Computed values

| formula | space group | system | theory | remark | result |
|---|---|---|---|---|---|
| rhombohedral ordered Sn0.5Ge0.5S0.5Se0.5 | #160 | under 0.5 GPa | PBEsol | - | cell volume per atom 22.5 Å3/atom |
| Mg3Zn2S3Se2 | R3m | - | CAM-B3LYP | - | computed direct band gap 5.780 eV |
| Ga3B2Sb5 | R3m | - | PET-OMat-S (machine-learned potential) | - | enthalpy of formation 0.22 eV per atom |
| triclinic TlRbSiSe3 | #1 | - | LDA | doubtful: it includes the strain energy of another functional's geometry | enthalpy of formation -0.67 eV per atom |
| tetragonal AgRh2Sc | #123 | - | PBEsol | - | enthalpy of formation -0.44 eV per atom |
| monoclinic Al4GeO8 | #12 | - | HSE06 | - | computed bandgap energy 5.95 eV |
| Cd4SO3 | P63mc | - | PBEsol | - | enthalpy of formation -0.90 eV per atom |
| Sc2InAlGaN5 | Cm | - | PET-MAD-S 1.6 (machine-learned potential) | - | Hill-averaged shear modulus GH 119.3 GPa; Hill-averaged Young's modulus 301.2 GPa; maximum zone-centre vibrational frequency of the computational cell 703.8 1/cm; mixing enthalpy with respect to C2/m Sc2InAl2N5 and C2/m Sc2InGa2N5 2.028 meV per atom; Poisson's ratio (Hill) 0.262; polycrystalline longitudinal elastic wave velocity vl 7.969 km/s |